Computed values

Within ωB97M-V//r2SCAN+rVV10, CH4 adsorbed on amorphous SiO2 with 2.1 OSiMe3 and 2.1 OH per nm² (coverage 0.69 per nm², intact) (remark: not checked against measurements; one small patch, and a learned potential made the glass; the surface is metastable, as it has a lower form) is found to have an adsorption energy, defined as E(adsorbate/surface) − E(surface) − E(free adsorbate) of -0.22 eV.